Computed values

With DFT-r2SCAN, we obtain for HgMg3Se3Te in P3m1 (+1.2% biaxial strain in the (11-20) plane) a lowest optical phonon at the zone centre (negative if imaginary) of 24.37 cm⁻¹.